DFT results

Within B3LYP-D4/C-PCM, transition state 1 of aqueous acid hydrolysis by H3O⁺ cleaving the Si-O bond of Si(OH)F2-OSiH3, modelling SiO2 (6 further explicit waters, etchant at 1 mol/L, associative path; at this point: Si-O forms) is found to have a Si–O(leaving group) distance of 1.624 Å, an abs(ν_imag) of 146 cm-1, an incipient Si–O bond length of 2.307 Å and a ∠(forming bond, bond to LG) of 82 °.